Computed values

With HSE06 hybrid DFT, we obtain for a neutral Pd-on-Ta antisite in TaPdZn2 [P4/mmm] (simulation box of 32 atoms) a DOS within ~0.4 eV of E_F of 0.368 states/eV per atom. With HSE12, we obtain for Hf2Zr2Co2In5 [P2/m] a DOS within ~0.4 eV of E_F of 0.317 states/eV per atom.